- 3C-SiC (F-43m, No. 216), Ni atom occupying a Si lattice site, 3C polytype, charge 0, spin 1, about Cs symmetry, nucleus: C with 3 Si at 1.88 to 1.90 Å and 1 Ni at 1.96 Å, 1.96 Å from the atom with the most spin: PBEsol on HSE06 geometries ¹³C Fermi contact term a 0.03 MHz, anisotropic ¹³C HFC A_aniso (A∥ = A_iso + 2A_aniso) -1.46 MHz, site spin magnetisation (Voronoi-cell integration) 0.044 electrons
- C (Fd-3m, No. 227), substitutional Be impurity, charge -1, spin 1/2, about C3v symmetry, nucleus: C with 3 C at 1.50 to 1.53 Å and 1 Be at 1.63 Å, 2.72 Å from the atom with the most spin, mean of 3 alike: r2SCAN on HSE06 geometries (remark: in a test radical the isotropic part was over 25% off the all-electron value) ¹³C Fermi contact term a 12.3 MHz, anisotropic ¹³C HFC A_aniso (A∥ = A_iso + 2A_aniso) 5.99 MHz
- h-BN (P63/mmc), C on B's site next to C on N's site, at the measured lattice, charge +1, spin 1/2, about C2v symmetry, nucleus: C with 1 C at 1.43 Å and 2 B at 1.54 Å, part of the defect and with the most spin: HSE06 ¹³C Fermi contact term a 40.7 MHz, anisotropic ¹³C HFC A_aniso (A∥ = A_iso + 2A_aniso) 50.7 MHz, site spin magnetisation (Voronoi-cell integration) 0.540 electrons, local s-channel spin population (PAW-sphere projection) 0.015 electrons, net p-electron spin within the atom's projector augmented-wave sphere 0.283 electrons
- ferroelectric orthorhombic HfO2, defect pair of a C atom occupying an O lattice site and a Ti atom occupying a Hf lattice site, charge +1, spin 1/2, on the O site with 3 Hf at a mean 2.10 Å, about C1 symmetry, nucleus: C with 1 O at 1.41 Å, 1 Ti at 1.94 Å and 1 Hf at 2.28 Å, part of the defect and with the most spin: PBEsol on HSE06 geometries (remark: this charge is never the stable one; the electron may be partly the host's own) ¹³C Fermi contact term a 41.9 MHz, anisotropic ¹³C HFC A_aniso (A∥ = A_iso + 2A_aniso) 48.6 MHz, site spin magnetisation (Voronoi-cell integration) 0.544 electrons